DFT results

HSE03 run on ordered Hf₀.₅Ti₀.₅TaSi [#26] finished: calculated band gap = 0.00 eV
BEEF-vdW run on intermetallic CoAg₃Cu₂ [#156], (112̄0) face, film thickness 6.8 Å finished: work function = 4.46 eV
PBEsol run on scandium nickel silicide Sc₂Ni₆Si [#164], (0001) face, film thickness 10.6 Å finished: work function = 4.69 eV
PBEsol run on intermetallic Hf₂Zr₂Al₃ [#191] finished: average DOS within approximately ±0.4 eV of the Fermi level = 0.582 states/eV per atom
HSE06 run on intermetallic GdCu, (110) film, ≈12-Å-thick layer finished: magnetic moment = 3.83 μB/atom
HSE06 run on intermetallic Hf₂ZrIr₉ [#123] finished: formation enthalpy = -0.92 eV atom⁻¹
r²SCAN run on Mn7PdN2 [P4/mmm] finished: lattice parameter a = 3.989 angstrom, c = 8.005 angstrom
HSE06 run on intermetallic ZrTaV₄ [#216], neutral v_V, 24-atom cell, μi = μi(pure element) (remark: doubtful: it includes the strain energy of another functional's geometry) finished: energy of formation = 2.32 eV
r²SCAN run on intermetallic Ta₃Cr [#123], (110) face, film thickness 6.7 Å finished: work function = 4.79 eV
HSE06+D3(BJ) run on bismuth sulfide Bi₃S₄ [#166], sheet, 1L finished: calculated band gap = 0.00 eV
HSE06 run on intermetallic PtNi₂CuAl₄ [#99], (110) face, film thickness 10.3 Å finished: work function = 4.83 eV
r²SCAN run on intermetallic Ti₂MoCu [#225] finished: formation enthalpy = -0.12 eV atom⁻¹
r2SCAN+D3(BJ)-ATM+SOC run on Ac₂PH₂Br [#164], Se_Br, site fraction 1/4 finished: substitution energy E_sub = 1.44 eV
PBEsol run on ordered Cd₀.₆₂₅Zn₀.₃₇₅S₀.₃₇₅Se₀.₆₂₅ [#156], Ga_Cd (site 1 of 5), doped with 20% gallium finished: calculated HOMO-LUMO energy gap ΔEHL = 0.000 eV
r²SCAN run on mercury thallium chloride HgTlCl [#129], (100) face, film thickness 8.7 Å finished: E_vac − E_CBM = 3.52 eV
r²SCAN run on titanium aluminum carbide Ti₆Al₂C, (111) film, thickness: approx. 14 Å, indexing: ordered cell (remark: doubtful) finished: work function = 4.17 eV
HSE06 run on MgCd5Se6 [R3], Te substituting for Se (site 2 of 4), 1 in 12 finished: calculated maximum gap around the Fermi energy = 1.753 eV, calculated HOMO-LUMO energy gap ΔEHL = 1.753 eV
MGGAC run on intermetallic Au₅Ag₂Al [#55], (100) face, film thickness 8.4 Å finished: work function = 4.58 eV
LDA run on Ba3Au2Zn2P4 [P-3m1], Cu substituting for Zn, 1 in 8 (remark: doubtful: it includes the strain energy of another functional's geometry) finished: substitution energy E_sub = 0.39 eV
PBEsol run on intermetallic CoPdNi₂ [#123] finished: bulk modulus B0 = 223 GPa
optPBE-vdW run on intermetallic Pt₂NiCu₃ [#141], (001) face, film thickness 16.5 Å finished: calculated band gap = 0.00 eV
HSE06 run on ordered Cd₀.₅Hg₀.₅S [#33] finished: calculated band gap = 1.29 eV
LDA run on ordered In₀.₇₅Ga₀.₂₅Te₀.₂₅Se₀.₇₅ [#31], neutral Se_Ga, 32 atoms/cell finished: calculated HOMO-LUMO energy gap ΔEHL = 0.179 eV
HSE06+D3(BJ) run on vanadium tin platinum selenide VSnPtSe₆ [#8], sheet, 1L (remark: doubtful) finished: E_vac − E_CBM = 4.86 eV
PET-OMat-S (machine-learned potential) run on intermetallic Y₃NbRu₄ [#123] (remark: without LO-TO splitting) finished: highest-frequency Γ mode without LO–TO splitting = 247 cm-1
r2SCANh run on K₂TiBrCl₅ [#107] finished: calculated band gap = 2.94 eV
r²SCAN run on intermetallic TaAu₅, (10-10) film, approximately 13 Å in thickness, {11-20}-oriented in the parent hexagonal frame, palladium in place of the outermost gold finished: average DOS within approximately ±0.2 eV of the Fermi level = 0.468 states/eV per atom
rVV10 run on HfSeH2 [R-3m] finished: hole effective mass mh* harmonically averaged over directions = 0.549 m0, Voigt–Reuss–Hill shear modulus = 31.11 GPa, polycrystalline Young's modulus (Hill) = 78.86 GPa, C11 = 181.1 GPa, C12 = 55.51 GPa
r2SCAN+rVV10 run on PdSeICl [#2], sheet, 1L finished: VBM depth below vacuum = 6.04 eV
r²SCAN run on intermetallic IrPtNi₃Al₅ [#99], (110) face, film thickness 4.1 Å finished: work function = 4.93 eV
r²SCAN run on lithium iridium silicide Li₂IrSi₃ [#194], (101̄0) face, film thickness 4.3 Å finished: average nearest-neighbor distance ⟨dNN⟩ = 2.537 angstrom, slab thickness between the outermost nuclei = 3.311 angstrom, minimum distance between any two atoms = 2.400 angstrom
HSEsol run on K5AuI4 [I4/mmm] finished: electron band mass = 0.62 m0